Crystal & Space group & Case & Functional & Result & measured \\
\hline
orthorhombic C$_{2}$F$_{3}$N & Cmc2$_{1}$ & at 3 GPa & HSE06+D3 & lattice constant a 6.487 Å; lattice constant b 5.506 Å; lattice constant c 8.140 Å; density 2.171 g/cm³; mean distance to the nearest neighbour 1.269 Å & - \\
perovskite KNiF3 & Pm-3m & +1.5% biaxial strain in the (001) plane & r2SCAN meta-GGA & volume 13.0 Å³/atom & - \\
SnO2 & Fd-3m & - & QSGW & calculated band gap 5.09 eV & SnO2 (tetragonal, P42/mnm): band gap 3.6 eV \\
TiB2 & P6/mmm & on the lattice of InB2 & r2SCAN meta-GGA & reflectance at 589 nm 51.80 %; refractive index at 589 nm 2.880; extinction coefficient at 589 nm 2.974; refractive index at 193 nm 1.493; extinction coefficient at 193 nm 2.213 & - \\
tetragonal O (oxygen) & P4$_{2}$/mnm & at 6 GPa & rev-vdW-DF2 & volume 12.2 Å³/atom & - \\
TiNi4Au & F-43m & at 2.5 GPa & EAM (force field) & volume 12.8 Å³/atom & - \\
tetragonal ordered PbPtS$_{0.5}$Se$_{1.5}$ & P4mm & - & r2SCAN meta-GGA & volume 22.8 Å³/atom & - \\
hexagonal CaLa$_{2}$Zn$_{6}$ & P6/mmm & - & PET-OMat-S (machine-learned potential) & volume 22.8 Å³/atom & - \\
Fe2NiRhGe8 & Immm & - & HSE06 hybrid DFT & density of states within about 0.4 eV of the Fermi level 0.205 states/eV per atom; spin polarisation near the Fermi level 12.93 %; largest spin moment on one atom 1.488 μB & - \\
tetragonal TiSiO$_{4}$ (titanium orthosilicate) & I4$_{1}$/a & +4.5% uniaxial strain along [110] & DFT (PBEsol) & energy relative to the unstrained cell 13.32 meV/atom; uniaxial stress, positive in tension 10.31 GPa & - \\
CsRb$_{2}$CdF$_{5}$ & Immm & biaxially strained by -2.25% in the (100) plane & r²SCAN0 & calculated smallest direct gap 7.645 eV & - \\
cubic Co$_{2}$Ta & Fd-3m & - & DFT-LDA & magnetic moment 0.12 μB/atom & - \\